crystal, space group, case, theory, remark, result
RbNiBiF6 (rubidium nickel bismuth fluoride), "P3, trigonal", -, r2SCAN+rVV10, doubtful: it relaxed to a cell whose proportions differ from the given one's by over 8%, maximum spin magnetic moment on a single atom 1.744 μB
TiPtSe4 (titanium platinum selenide), "P-3m1, trigonal", -, optB88-vdW, without LO-TO splitting, top zone-centre optical mode 281 cm⁻¹
BeHgZn2S4, R3m, -0.75% uniaxial strain along [1-100], DD-RSH-CAM, -, calculated Eg^dir 2.441 eV
GaAlP2, R3m, -, N12, -, V/N 20 Å³/atom
VP4 (vanadium phosphide), "C2/c, monoclinic", -2.4% biaxial strain in the (100) plane, LDA, -, V/N 15 Å³/atom
ZnSnP2 (zinc tin phosphide), "P-4m2, tetragonal", -, vdW-DF3-opt1, -, V/N 22 Å³/atom
Mg2Cd2BeTe5, R3m, -, PBEsol, -, V/N 31 Å³/atom
Ruddlesden–Popper Sr3Ti2O7, I4/mmm, -, HSE06, -, calculated Eg^dir 3.750 eV
AlBP2, "R3m, rhombohedral", at 4.5 GPa, optB88-vdW, -, V/N 16 Å³/atom
YScGa2O4Se2, I4mm, -, PBEsol, -, directional harmonic mean hole mass ⟨1/mh*⟩⁻¹ 0.693 m₀; arithmetic mean of the Voigt and Reuss shear moduli 49.98 GPa; Young's modulus (Voigt–Reuss–Hill average) 130.2 GPa; highest Γ-point phonon frequency of the simulation cell 633.7 cm⁻¹; enthalpy of mixing ΔH_mix from the P4mm end members YGaO2Se and ScGaO2Se 0.445 meV per atom; Poisson's ratio (Hill) 0.303
ZrPd2In, Fm-3m, -, PBEsol+DMFT, -, highest long-lived on-site d-electron moment in the paramagnetic (PM) phase 0.024 μB; largest equal-time local magnetic moment of any d shell 0.757 μB; quasiparticle mass renormalization 1.015
In3Ga3SbAs5, Pmm2, -, HSE06, -, effective mass of electrons 0.03 m₀